Formula, Space group, Method, Remark, Cell volume per atom [Å^3/atom]
Ge2Zn2STe3, No. 123, SevenNet-0 (machine-learned potential), -, 24.3
LaIr2In9, No. 191, r2SCAN meta-GGA, -, 24.0
BaPbScNbO6, No. 146, HSE06 hybrid DFT, doubtful, 13.8
Sr6TaSe8, No. 225, SOGGA, -, 30.0